{"compound": "TiN(111)/o-Hf0.5Zr0.5O2/TiN(111) capacitor", "system": "Zr atom (bonded to 1 H at 2.05 Å and 6 O at 2.13 to 2.40 Å; bonded to the added H; 2.5 Å into the orthorhombic Hf0.5Zr0.5O2 from the electrode's outer plane that the polarization points towards) at interstitial H (1.8 Å into the orthorhombic Hf0.5Zr0.5O2 from the electrode's outer plane that the polarization points towards) in a stack", "method": "PBEsol ΔSCF on r2SCAN geometries", "remark": "atoms' shifts narrowly missed their lab check; one small model of the interface; the stack's own moments are left out; a final state screened by an electron from the metal, up to 1 eV under the poorly screened one; the oxide's binding energies are probably too high", "difference of the Zr 3d binding energy from that of gaseous ZrF4 (the solid's counted from the Fermi level, and the gas's from the vacuum level) [eV]": -9.88}